DFT results

DFT-r2SCAN run on Ni5Ir2GaSi2 in P4/mbm finished: states at the Fermi level per eV per atom of its element (Ni 3d) = 0.91, states at the Fermi level per eV per atom of its element (Ir 5d) = 0.84, states at the Fermi level per eV per atom of its element (Ga 4s) = 0.044, states at the Fermi level per eV per atom of its element (Ga 4p) = 0.22, states at the Fermi level per eV per atom of its element (Si 3p) = 0.12
DFT-r2SCAN run on VNiIr in Cm finished: states at the Fermi level per eV per atom of its element (V 3d) = 1.10, states at the Fermi level per eV per atom of its element (Ni 3d) = 0.52, states at the Fermi level per eV per atom of its element (Ir 5d) = 0.36
DFT-r2SCAN run on orthorhombic HfZr₂NiCu₂Al₃ in Amm2 finished: states at the Fermi level per eV per atom of its element (Hf 5d) = 0.75, states at the Fermi level per eV per atom of its element (Zr 4d) = 0.83, states at the Fermi level per eV per atom of its element (Ni 3d) = 0.22, states at the Fermi level per eV per atom of its element (Cu 3d) = 0.16, states at the Fermi level per eV per atom of its element (Al 3p) = 0.22
DFT-r2SCAN run on orthorhombic Sc₃GeTe₂ in Fddd finished: states at the Fermi level per eV per atom of its element (Sc 3d) = 0.75, states at the Fermi level per eV per atom of its element (Ge 4s) = 0.004, states at the Fermi level per eV per atom of its element (Ge 4p) = 0.058, states at the Fermi level per eV per atom of its element (Te 5s) = 0.002, states at the Fermi level per eV per atom of its element (Te 5p) = 0.059
DFT-r2SCAN run on orthorhombic Zr₂Fe in Pnma finished: states at the Fermi level per eV per atom of its element (Zr 4d) = 0.69, states at the Fermi level per eV per atom of its element (Fe 3d) = 0.72
r²SCAN+rVV10 run on La3ScSb2 in Immm finished: states at the Fermi level per eV per atom of its element (La 5d) = 1.11, states at the Fermi level per eV per atom of its element (La 4f) = 0.085, states at the Fermi level per eV per atom of its element (Sc 3d) = 0.99, states at the Fermi level per eV per atom of its element (Sb 5s) = 0.011, states at the Fermi level per eV per atom of its element (Sb 5p) = 0.085
r²SCAN+rVV10 run on AuTe2Br in Cm finished: states at the Fermi level per eV per atom of its element (Au 5d) = 0.035, states at the Fermi level per eV per atom of its element (Te 5s) = 0.004, states at the Fermi level per eV per atom of its element (Te 5p) = 0.090, states at the Fermi level per eV per atom of its element (Br 4p) = 0.035
DFT-r2SCAN run on V3Co2Pt3 in Pmmm finished: states at the Fermi level per eV per atom of its element (V 3d) = 1.05, states at the Fermi level per eV per atom of its element (Co 3d) = 0.56, states at the Fermi level per eV per atom of its element (Pt 5d) = 0.29
DFT-r2SCAN run on orthorhombic BaAg₆In₆ in Immm finished: states at the Fermi level per eV per atom of its element (Ba 5d) = 0.67, states at the Fermi level per eV per atom of its element (Ag 4d) = 0.046, states at the Fermi level per eV per atom of its element (In 5s) = 0.068, states at the Fermi level per eV per atom of its element (In 5p) = 0.35
DFT-r2SCAN run on monoclinic HfZrTiNi₂Pd₂As₄ in Pm finished: states at the Fermi level per eV per atom of its element (As 4p) = 0.076
DFT-r2SCAN run on CrMnCo2 in P4/mmm finished: states at the Fermi level per eV per atom of its element (Cr 3d) = 0.40, states at the Fermi level per eV per atom of its element (Mn 3d) = 0.30, states at the Fermi level per eV per atom of its element (Co 3d) = 0.83
DFT-r2SCAN run on orthorhombic SrMg₅Au₃ in Cmcm finished: states at the Fermi level per eV per atom of its element (Sr 4d) = 0.75, states at the Fermi level per eV per atom of its element (Au 5d) = 0.042
DFT-r2SCAN run on rhombohedral LaPd₄Cu₂Al in R-3m finished: states at the Fermi level per eV per atom of its element (La 5d) = 0.85, states at the Fermi level per eV per atom of its element (La 4f) = 0.085, states at the Fermi level per eV per atom of its element (Pd 4d) = 0.18, states at the Fermi level per eV per atom of its element (Cu 3d) = 0.12, states at the Fermi level per eV per atom of its element (Al 3p) = 0.42
DFT-r2SCAN run on orthorhombic Ba₂Ir₄GaGe₄ in Cmcm finished: states at the Fermi level per eV per atom of its element (Ba 5d) = 0.30, states at the Fermi level per eV per atom of its element (Ir 5d) = 0.27, states at the Fermi level per eV per atom of its element (Ga 4s) = 0.057, states at the Fermi level per eV per atom of its element (Ga 4p) = 0.30, states at the Fermi level per eV per atom of its element (Ge 4s) = 0.028, states at the Fermi level per eV per atom of its element (Ge 4p) = 0.26
DFT-r2SCAN run on La3IrIn2 in Cmmm finished: states at the Fermi level per eV per atom of its element (La 5d) = 1.06, states at the Fermi level per eV per atom of its element (La 4f) = 0.11, states at the Fermi level per eV per atom of its element (Ir 5d) = 0.25, states at the Fermi level per eV per atom of its element (In 5s) = 0.052, states at the Fermi level per eV per atom of its element (In 5p) = 0.58
r²SCAN+rVV10 run on monoclinic SrCa₅Bi₆ in P2/m finished: states at the Fermi level per eV per atom of its element (Sr 4d) = 0.17, states at the Fermi level per eV per atom of its element (Ca 3d) = 0.13, states at the Fermi level per eV per atom of its element (Bi 6s) = 0.010, states at the Fermi level per eV per atom of its element (Bi 6p) = 0.36